Computed values

formula  space group  case  method  remark  result  lab value
Hg2ZnTe3 (mercury zinc telluride)  C2, no. 5  +1% strain along [100], no Poisson relaxation  DFT-PBE  doubtful  orientationally averaged electronic relative permittivity ε_r,∞ 12.96; long-wavelength refractive index n_∞ averaged over polarisation directions 3.601  -
hafnium titanate  Pmc2_1, no. 26  (100) in-plane biaxial strain of +0.75%  r²SCAN+D3(BJ)-ATM  -  orientationally averaged electronic relative permittivity ε_r,∞ 3.428; long-wavelength refractive index n_∞ averaged over polarisation directions 1.852  HfTiO4 (orthorhombic, Pbcn): refractive index 2.2 (film, at 550 nm, annealed, XPS Hf:Ti 0.38:0.62)
CdMgZn2Se4  P-42m  +1.6% biaxial strain in the (110) plane  DFT-PBE  doubtful  orientationally averaged electronic relative permittivity ε_r,∞ 6.755; long-wavelength refractive index n_∞ averaged over polarisation directions 2.599  -
LiSbS3  R3c, no. 161  -  DFT-PBE  doubtful  orientationally averaged electronic relative permittivity ε_r,∞ 14.76; long-wavelength refractive index n_∞ averaged over polarisation directions 3.842  -
CdHg2Te3 (cadmium mercury telluride)  C2, no. 5  +3% axial strain in the [100] direction  DFT-PBE  doubtful  orientationally averaged electronic relative permittivity ε_r,∞ 12.10; long-wavelength refractive index n_∞ averaged over polarisation directions 3.479  -
Zn2STe  P-4m2, no. 115  (001) in-plane biaxial strain of -3%  DFT-PBE  doubtful  orientationally averaged electronic relative permittivity ε_r,∞ 7.756  -
SnSiC2  P6_3mc, no. 186  -  DFT-PBEsol  -  orientationally averaged electronic relative permittivity ε_r,∞ 8.459  -
K2PdBr4  P4/mmm  -  DFT-PBEsol  doubtful  orientationally averaged electronic relative permittivity ε_r,∞ 3.194; long-wavelength refractive index n_∞ averaged over polarisation directions 1.787  -
LiCuS  P63/mmc  +3% biaxial strain in the (0001) plane  DFT-PBE  doubtful  orientationally averaged electronic relative permittivity ε_r,∞ 9.071; long-wavelength refractive index n_∞ averaged over polarisation directions 3.012  -
Al4Te2SeS  P3m1, no. 156  -  PBE+D3(BJ)  doubtful  orientationally averaged electronic relative permittivity ε_r,∞ 7.670; long-wavelength refractive index n_∞ averaged over polarisation directions 2.769  -
GeTiO4  F-43m, no. 216  -  DFT-PBE  -  orientationally averaged electronic relative permittivity ε_r,∞ 2.655; long-wavelength refractive index n_∞ averaged over polarisation directions 1.629; birefringence (n_e − n_o) 0.000  -
TlBiCl4  Cmmm  -  DFT-PBEsol  -  orientationally averaged electronic relative permittivity ε_r,∞ 4.148; long-wavelength refractive index n_∞ averaged over polarisation directions 2.037  -
Sc2InN3  P-3m1  -1% biaxial strain in the (10-10) plane  r²SCAN+D3(BJ)  -  orientationally averaged electronic relative permittivity ε_r,∞ 8.432; long-wavelength refractive index n_∞ averaged over polarisation directions 2.904  -
NaCl-type cesium bromide  -  -  DFT-PBEsol  -  orientationally averaged electronic relative permittivity ε_r,∞ 2.657  CsBr (Pm-3m): electronic permittivity 2.83 (low temperature)
Mg5Zn2O7 (magnesium zinc oxide)  C2/m, no. 12  +4.5% axial strain in the [010] direction  r²SCAN+D4  -  orientationally averaged electronic relative permittivity ε_r,∞ 3.447; long-wavelength refractive index n_∞ averaged over polarisation directions 1.857  -
HfSiC2  P3m1, no. 156  -  DFT-PBE  doubtful  orientationally averaged electronic relative permittivity ε_r,∞ 11.30; long-wavelength refractive index n_∞ averaged over polarisation directions 3.362  -